First-principles data

According to PBEsol, Cd2Pb3Sn3S8 (space group Pmm2) has a calculated bandgap energy of 0.00 eV.